{"formula": "amorphous InGaZnO4 with a low mass density of 5.53 g cm⁻³", "case": "O atom (bonded to 2 In and 2 Zn; 3.37 Å from the defect) at an O vacancy (charge +2; the missing O was bonded to 3 In and 1 Ga; nearest metals In at 1.7 Å, Ga at 2.5 Å, In at 2.5 Å, In at 2.6 Å and Zn at 3.0 Å)", "xc": "r²SCAN", "remark": "not checked against measurements; a learned potential made the glass; includes a lasting rearrangement of the glass; without the cell's charged background, about 0.2 eV higher per unit of positive charge; with the core hole its sign may differ", "initial-state O 1s binding-energy shift (relative to its element's mean in the defect-free film) [eV]": -0.12, "initial-state O 1s binding-energy shift (relative to the same atom without the defect) [eV]": 0.23}